Simulation summary

the gas-phase dissociative ionization e⁻ + MoO2(NMe2) → MoO2⁺ + NMe2 + 2 e⁻ by PBE0-D3(BJ)//ωB97X-D3(BJ) (remark: not checked against measurements) => 0 K thermochemical limit for the reaction 12.48 eV